compound	symmetry	case	method	remark	energy relative to the I-4m2 structure [meV/atom]
MoPtNi2	Pmm2, No. 25	-	hybrid DFT (HSE06)	doubtful: it includes the strain energy of another functional's geometry	50.69
AlNbO4	I-4m2	started as Imm2	DFT (r2SCAN)	-	0.00
TiGeO4	Cmmm	-	hybrid DFT (HSE06)	doubtful: it includes the strain energy of another functional's geometry	-26.96